Simulation summary

hybrid DFT (HSE06) run on Mo2Mn5 in I4/mmm, No. 139 finished: density of electronic states g(E) within roughly 0.2 eV on either side of the Fermi level = 0.577 states/eV per atom, spin polarization near the Fermi level = -5.38 %, maximum local spin moment = 4.334 Bohr magnetons
DFT-PBEsol run on Rh3Ni3Ti2 in R-3m, No. 166 finished: density of electronic states g(E) within roughly 0.2 eV on either side of the Fermi level = 0.857 states/eV per atom
LDA (VWN) run on PtRhMnMg in F-43m, No. 216 finished: density of electronic states g(E) within roughly 0.2 eV on either side of the Fermi level = 0.503 states/eV per atom, ⟨v_F⟩ = 3.140 10⁵ m/s, spin polarization near the Fermi level = 39.29 %, maximum local spin moment = 3.563 Bohr magnetons
v2-sregTM run on PtTe2 in P6_3mc, No. 186 finished: density of electronic states g(E) within roughly 0.2 eV on either side of the Fermi level = 0.339 states/eV per atom
HISS run on MoTiTa2Si4 in Pmm2, No. 25, +0.5% uniaxial strain parallel to [010] finished: density of electronic states g(E) within roughly 0.2 eV on either side of the Fermi level = 0.301 states/eV per atom, E(ε) − E(0) = 0.553 meV per atom, longitudinal stress in uniaxial tension (+) or compression (−) = 1.383 GPa
DFT (r2SCAN) run on Cu3Au-type Ni3Pt, (111) plane strained biaxially by +1% finished: density of electronic states g(E) within roughly 0.2 eV on either side of the Fermi level = 1.193 states/eV per atom, ⟨v_F⟩ = 3.017 10⁵ m/s, spin polarization near the Fermi level = -74.52 %, maximum local spin moment = 0.923 Bohr magnetons
hybrid DFT (HSE06) run on Zr2Mn2CGe2 in I4/mmm, No. 139 finished: density of electronic states g(E) within roughly 0.2 eV on either side of the Fermi level = 0.305 states/eV per atom, spin polarization near the Fermi level = 1.24 %, maximum local spin moment = 3.058 Bohr magnetons
hybrid DFT (HSE06) run on Ga2Au2LaMg2 in R-3m, No. 166 finished: density of electronic states g(E) within roughly 0.2 eV on either side of the Fermi level = 0.532 states/eV per atom